cubic Y₆InBiCO (F-43m) by MACE-MPA-0 (machine-learned potential) => volume per atom 22.9 Å3/atom
tetragonal SnCdSeTe (P4mm) by LDA => bulk modulus 58 GPa
rhombohedral In₅As₄Sb (R3m), +1.5% axial strain in the [11-20] direction by HSE06 => volume per atom 30.0 Å3/atom
tetragonal Ga₄PAs₂Sb (P-4m2) by PBEsol => E_form -0.25 eV/atom
orthorhombic S (C222₁), ε_biax = -0.75% in the (001) plane by rev-vdW-DF2 => E_strain 0.508 meV/atom, average in-plane stress (tensile positive) -0.207 GPa
tetragonal TiRh₂Ni (P4/mmm) by r2SCAN => DOS near EF (about ±0.2 eV) 0.859 states/eV per atom, mean magnitude of the group velocity on the Fermi surface 3.518 10⁵ m/s
WAlC2 (P3m1) by r2SCAN => in-plane ρλ product 17.80 10⁻¹⁶ Ω m², ρ0λ along c 12.82 10⁻¹⁶ Ω m²
trigonal NaInSe₂ (P-3m1), ε_biax = -2% in the (0001) plane by r2SCAN => ε(0) 14.2